Computed values

* MoW3S2Se6, 2D form, +3% in-plane biaxial strain: GFN1-xTB (tight binding) E(ε) − E(0) 19.62 meV atom⁻¹, average in-plane stress (tensile positive) 3.188 N/m
* CoNi3Si4 (R3), (0001) in-plane biaxial strain of -1.5%: PET-OMAD-S (machine-learned potential) E(ε) − E(0) 4.749 meV atom⁻¹, mean in-plane stress σ∥ (positive = tensile) -4.737 GPa
* WMoTe4, 2D form: GGA-PBE average nearest-neighbor distance ⟨dNN⟩ 2.731 Å, thickness between the outermost atoms 3.618 Å, lattice constant a 3.548 Å, b lattice parameter 6.145 Å, mean distance between the tellurium site and the 3 closest atoms 2.733 Å
* WMoCuAl5 (P4/mmm): EAM (force field) bulk modulus B0 91 GPa